Simulation summary

At the ωB97X-D3(BJ) level, the gas-phase protolysis Sn(CH3)(NH2)3 + NH3 → Sn(NH2)4 + CH4 shows a Sn–C bond distance (reacting bond, first reactant) of 2.12 Å, a MBO(Sn–C) for the reacting bond in the first reactant of 1.05, a Sn Hirshfeld charge (first reactant) of 0.64 e, a r(H-N) for the reacting bond of reactant 2 of 1.01 Å and a Mayer bond index for the H-N bond that reacts in the second reactant of 1.00.
According to ωB97X-D3(BJ), the vapor-phase ligand metathesis of Sn(CH3)4 with Zn(C2H5)2 giving Sn(C2H5)(CH3)3 and Zn(C2H5)(CH3) has a Sn-C bond length in the first product (bond formed by the reaction) of 2.14 Å, a Mayer bond order (MBO) of the newly formed Sn–C bond in the first product of 0.97, a Hirshfeld charge q(Sn) in the first product of 0.51 e, a length of the newly formed Zn–C bond in the second product of 1.94 Å, a Mayer bond order of the new Zn-C bond in the second product of 1.01 and a partial atomic charge of zinc in the second product (Hirshfeld method) of 0.48 e.
At the ωB97X-D3(BJ) level, the transition state for the gas-phase ligand-exchange reaction Sn(CH3)4 + SiCl(CH3)3 → Sn(CH3)3Cl + Si(CH3)4 (singlet path) shows a Sn-C distance (breaking bond) of 2.24 Å, a Mayer bond order for the Sn-C bond being cleaved of 0.71, a Si-Cl distance (breaking bond) of 2.68 Å, a Mayer bond order for the Si-Cl bond being cleaved of 0.43, a bond-forming Sn···Cl distance of 3.20 Å and a Mayer's bond order for the nascent tin-chlorine bond of 0.19.